Simulation summary

PET-MAD gives orthorhombic Pd3Pb2S2 (Imma) (temperature: 800) a mean linear thermal expansion from 300 K to 800 K in dynamics under a universal potential of 17.7 10⁻⁶/K and a largest less least expansion among the cell's axes, from 300 K to 800 K, in dynamics under a universal potential of 30.8 10⁻⁶/K.